{"compound": "IrO2(110) (P42/mnm) with a MoO2(001) (P42/mnm) overlayer", "method": "r2SCAN+rVV10", "work of separation (WoS) [J/m^2]": 1.78, "shortest distance across the interface [Å]": 1.97, "work function difference (film minus the substrate) [eV]": -1.04}